DFT results

crystal & space group & system & functional & surface energy per unit area [J m-2] \\
\hline
Ag3Au4 & Immm, No. 71 & (001) facet & r2SCAN & 1.0 \\
Hf5Si3 & P63/mcm & (11-22) surface & r2SCAN+rVV10 & 2.3 \\
Zr2VAl3 & R-3m, No. 166 & (02-21) facet & r2SCAN & 1.9 \\
BaPdAs2 & Cmcm, No. 63 & (131) facet & r2SCAN & 0.6 \\
TaS5 & P21/m, No. 11 & (010) facet & r2SCAN+rVV10 & 0.3 \\
Sc5Sb3 & Pnma & (100) surface & r2SCAN+rVV10 & 1.2 \\
ordered Cu2MgGeTe3.75Se0.25 & Cm, No. 8 & (100) facet & r2SCAN & 0.3 \\
SbAsSe3 & Pnma, No. 62 & (101) facet & r2SCAN+D4 & 0.3 \\
Cu3O2(BO3) & P21/c, No. 14 & (10-1) facet & r2SCAN & 0.7 \\
Zr6CoAs2 & P-62m & (10-10) surface, no spin & r2SCAN & 1.6 \\
ilmenite-type ZnTiO3 & R-3, No. 148 & (10-17) facet & r2SCAN+U & 0.8 \\
Al2SeS2 & I41md, No. 109 & (100) facet & r2SCAN & 0.6 \\